| Formula | Symmetry | Theory | Remark | Result | measured |
|---|---|---|---|---|---|
| MnThTe₃ | Cmcm | r²SCAN | - | largest atomic magnetic moment 4.39 Bohr magnetons; magnetization 0.00 T; energy of the lowest non-ferromagnetic order relative to the ferromagnetic state -17 meV per magnetic atom | - |
| Na₄NiTaO₆ | C2 | r²SCAN+U | the magnetic order is undecided | largest atomic magnetic moment 1.10 Bohr magnetons; magnetization 0.00 T; energy of the lowest non-ferromagnetic order relative to the ferromagnetic state 0.0 meV per magnetic atom | - |
| UPt4In | F-43m | GGA-PBE | - | largest atomic magnetic moment 1.91 Bohr magnetons; magnetization 0.00 T; abs(P(EF)) 0.0 %; energy of the lowest non-ferromagnetic order relative to the ferromagnetic state -21 meV per magnetic atom | - |
| ScUF₈ | P4̄ | r²SCAN+U | the magnetic order is undecided | largest atomic magnetic moment 0.86 Bohr magnetons; magnetization 0.10 T; energy of the lowest non-ferromagnetic order relative to the ferromagnetic state 0.0 meV per magnetic atom | - |
| MnFeRhCl6 | P21212 | r²SCAN+rVV10 | - | largest atomic magnetic moment 4.33 Bohr magnetons; magnetization 0.00 T; energy of the lowest non-ferromagnetic order relative to the ferromagnetic state -9 meV per magnetic atom | - |
| LiLu₄RhSi₄ | P2₁/m | r²SCAN | - | largest atomic magnetic moment 0.16 Bohr magnetons; magnetization 0.05 T; abs(P(EF)) 2 %; energy of the lowest non-ferromagnetic order relative to the ferromagnetic state 1 meV per magnetic atom | - |
| Ca₂YRuO₆ | P2₁ | r²SCAN | - | largest atomic magnetic moment 1.58 Bohr magnetons; magnetization 0.00 T; energy of the lowest non-ferromagnetic order relative to the ferromagnetic state -14 meV per magnetic atom | - |
| CrVO₄ | P2/c | r²SCAN+U | - | largest atomic magnetic moment 2.34 Bohr magnetons; magnetization 0.00 T; energy of the lowest non-ferromagnetic order relative to the ferromagnetic state -3.5 meV per magnetic atom | CrVO4 (Cmcm): ordered moment 2.1 μB (for Cr, 4.2 K) |
| Gd₈Mg₅Ni₄ | P2/m | r²SCAN | - | largest atomic magnetic moment 7.16 Bohr magnetons; magnetization 0.00 T; abs(P(EF)) 0.0 %; energy of the lowest non-ferromagnetic order relative to the ferromagnetic state -14.4 meV per magnetic atom | - |
| Ca₄N₃ | I4̄3d | r²SCAN | - | largest atomic magnetic moment 0.29 Bohr magnetons; magnetization 0.10 T; abs(P(EF)) 86 %; energy of the lowest non-ferromagnetic order relative to the ferromagnetic state 9 meV per magnetic atom | - |
| LiFe₂F₆ | C2 | r²SCAN+U | - | largest atomic magnetic moment 4.08 Bohr magnetons; magnetization 0.80 T; energy of the lowest non-ferromagnetic order relative to the ferromagnetic state -12 meV per magnetic atom | - |
| LaGdCoAlO₆ | Pm | r²SCAN+U | the magnetic order is undecided | largest atomic magnetic moment 6.88 Bohr magnetons; magnetization 0.76 T; energy of the lowest non-ferromagnetic order relative to the ferromagnetic state 0.0 meV per magnetic atom | - |